First-principles data

We ran r2SCAN on SiO2 (P41212) (α-cristobalite structure, in shear on (010) along [100], other stresses relaxed) and found that its change in volume when sheared to 21% strain is -5.5 %, its change in volume when sheared to 24.5% strain is -7.0 %, its change in volume when sheared to 28% strain is -8.5 %, its change in volume when sheared to 31.5% strain is -9.8 %, its change in volume when sheared to 35% strain is -11.0 % and its change in volume when sheared to 38.5% strain is -12.2 %.
We ran r2SCAN on SiC (silicon carbide) (P6₃mc) (6H polytype, pure shear stress on the (0001) plane in the [2-1-10] direction) and found that its change in volume when sheared to 21% strain is -0.4 %, its change in volume when sheared to 24.5% strain is -0.7 %, its change in volume when sheared to 28% strain is -1.0 % and its change in volume when sheared to 31.5% strain is -1.6 %.
We ran r2SCAN on WC (tungsten carbide) (P-6m2) (WC structure, under uniaxial tensile stress along [0001]) (remark: past the first instability in r2SCAN) and found that its ΔV/V0 at 30% tensile strain is 19.0 %, its ΔV/V0 at 32.5% tensile strain is 20.4 % and its ΔV/V0 at 35% tensile strain is 21.5 %.
We ran r2SCAN on HfB₂ (hafnium diboride) (P6/mmm) (AlB₂ structure, under uniaxial tensile stress along [10-10]) and found that its ΔV/V0 at 1% tensile strain is 0.7 %, its ΔV/V0 at 2.5% tensile strain is 1.7 %, its ΔV/V0 at 5% tensile strain is 3.4 %, its ΔV/V0 at 7.5% tensile strain is 4.9 %, its ΔV/V0 at 10% tensile strain is 6.2 % and its ΔV/V0 at 11.3% tensile strain is 6.8 %.
When CoAl (cobalt aluminide) (Pm-3m) (uniaxial tension along [111] superimposed on a constant hydrostatic pressure of 8 GPa, other stress components relaxed, stress and strain relative to the hydrostatic state) is calculated with r2SCAN (remark: run without spin, though a magnetic state lies lower at the highest stress), the ΔV/V0 at 30% tensile strain is 15.6 % and the ΔV/V0 at 32.5% tensile strain is 16.6 %.
We ran r2SCAN on PtCoO2 (R-3m) (delafossite structure, in tension along [10-10], other stresses relaxed) and found that its ΔV/V0 at 1% tensile strain is 0.5 %, its ΔV/V0 at 2.5% tensile strain is 1.3 %, its ΔV/V0 at 5% tensile strain is 2.6 %, its ΔV/V0 at 7.5% tensile strain is 4.1 %, its ΔV/V0 at 10% tensile strain is 5.8 % and its ΔV/V0 at 12.5% tensile strain is 7.4 %.
When Co (cobalt) (Fm-3m) (under uniaxial tension along [100], all other stress components relaxed) is calculated with PBEsol, the ΔV/V0 at 1% tensile strain is 0.3 %, the ΔV/V0 at 2.5% tensile strain is 0.8 %, the ΔV/V0 at 5% tensile strain is 1.6 %, the ΔV/V0 at 7.5% tensile strain is 2.6 %, the ΔV/V0 at 10% tensile strain is 3.7 % and the ΔV/V0 at 12.5% tensile strain is 5.0 %.
We ran r2SCAN on an ordered alloy with Y on 1 of 16 Ru sites in Ru (ruthenium metal) (P6₃/mmc) (charge-neutral Ru₁₅Y cell with P-6m2 symmetry, under [0001] uniaxial tensile stress, remaining stresses zero) (remark: run without spin, though a magnetic state lies lower at the highest stress) and found that its ΔV/V0 at 1% tensile strain is 0.5 %, its ΔV/V0 at 2.5% tensile strain is 1.3 %, its ΔV/V0 at 5% tensile strain is 2.7 %, its ΔV/V0 at 7.5% tensile strain is 4.2 %, its ΔV/V0 at 10% tensile strain is 5.7 % and its ΔV/V0 at 12.5% tensile strain is 7.2 %.
We ran r2SCAN on InN (indium(III) nitride) (P6₃mc) (wurtzite, (10-10)[-12-10] shear, all other stress components relaxed) and found that its change in volume when sheared to 21% strain is -2.3 %, its change in volume when sheared to 24.5% strain is -3.4 %, its change in volume when sheared to 26.2% strain is -3.9 % and its change in volume when sheared to 28% strain is -4.6 %.
When BP (boron phosphide) (F-43m) (shear plane (111), shear direction [-1-12], remaining stresses zero) is calculated with r2SCAN, the change in volume when sheared to 1.4% strain is 0.0 %, the change in volume when sheared to 3.5% strain is 0.0 %, the change in volume when sheared to 7% strain is 0.1 %, the change in volume when sheared to 10.5% strain is 0.1 %, the change in volume when sheared to 14% strain is 0.3 % and the change in volume when sheared to 17.5% strain is 0.5 %.
We ran r2SCAN on GeTe (germanium monotelluride) (R3m) (polar rhombohedral, shear system (01-1-1)[10-11], other five stress components relaxed) (remark: past the peak, where the crystal may have given way) and found that its change in volume when sheared to 4.4% strain is -0.9 %.
When GaSb (gallium antimonide) (F-43m) (shear plane (001), shear direction [100], remaining stresses zero) is calculated with r2SCAN, the change in volume when sheared to 1.4% strain is 0.0 %, the change in volume when sheared to 3.5% strain is 0.1 %, the change in volume when sheared to 7% strain is 0.1 %, the change in volume when sheared to 10.5% strain is 0.3 %, the change in volume when sheared to 14% strain is 0.4 % and the change in volume when sheared to 17.5% strain is 0.6 %.
When HfC (hafnium monocarbide) (Fm-3m) (under uniaxial tension along [110], all other stress components relaxed) is calculated with r2SCAN, the ΔV/V0 at 15% tensile strain is 9.7 %.
When Ti2AlN (P63/mmc) (MAX-phase structure, in shear on (0001) along [2-1-10], other stresses relaxed) is calculated with r2SCAN, the change in volume when sheared to 15.4% strain is 1.6 %, the change in volume when sheared to 17.5% strain is 2.0 % and the change in volume when sheared to 21% strain is 2.5 %.
We ran r2SCAN on W (Pm-3n) (A15 structure, in shear on (001) along [110], other stresses relaxed) (remark: the structure may change to another form before the highest stress; past the first instability in r2SCAN) and found that its change in volume when sheared to 45.5% strain is 5.0 %.
When PtAl₂ (platinum dialuminide) (Fm-3m) (C1 (fluorite) structure, balanced biaxial tensile strain in (100), out-of-plane lattice spacing relaxed) is calculated with r2SCAN (remark: past the first instability in r2SCAN), the volumetric strain under a biaxial strain of 12% is 13.6 %, the volumetric strain under a biaxial strain of 14% is 16.3 %, the volumetric strain under a biaxial strain of 16% is 19.2 %, the volumetric strain under a biaxial strain of 18% is 22.3 %, the volumetric strain under a biaxial strain of 20% is 25.7 % and the volumetric strain under a biaxial strain of 22% is 29.0 %.
When ZrN (Fm-3m) (in tension along [211], other stresses relaxed) is calculated with r2SCAN, the ΔV/V0 at 1% tensile strain is 0.5 %, the ΔV/V0 at 2.5% tensile strain is 1.2 %, the ΔV/V0 at 5% tensile strain is 2.4 %, the ΔV/V0 at 7.5% tensile strain is 3.7 %, the ΔV/V0 at 10% tensile strain is 5.0 % and the ΔV/V0 at 12.5% tensile strain is 6.3 %.
When Ni2Al3 (P-3m1) (D513 structure, in shear on (10-11) along [-12-10], other stresses relaxed) is calculated with r2SCAN (remark: the indices depend on the axes' setting, which may be turned 180° about c from the usual one), the change in volume when sheared to 21% strain is 2.0 %, the change in volume when sheared to 24.5% strain is 2.8 %, the change in volume when sheared to 28% strain is 3.9 %, the change in volume when sheared to 29.8% strain is 4.5 % and the change in volume when sheared to 31.5% strain is 5.3 %.
We ran r2SCAN on NbSi₂ (niobium disilicide) (P6₂22) (C40 phase, under uniaxial tensile stress along [0001]) and found that its ΔV/V0 at 1% tensile strain is 0.6 %, its ΔV/V0 at 2.5% tensile strain is 1.5 %, its ΔV/V0 at 5% tensile strain is 3.1 %, its ΔV/V0 at 7.5% tensile strain is 4.6 %, its ΔV/V0 at 10% tensile strain is 6.2 % and its ΔV/V0 at 12.5% tensile strain is 8.0 %.
When an ordered alloy with V on 1 of 8 Ti sites in TiN (titanium mononitride) (Fm-3m) (neutral Ti7VN8 cell of symmetry Fm-3m, in tension along [100], other stresses relaxed) is calculated with r2SCAN, the ΔV/V0 at 15% tensile strain is 10.2 %, the ΔV/V0 at 17.5% tensile strain is 11.9 % and the ΔV/V0 at 20% tensile strain is 13.6 %.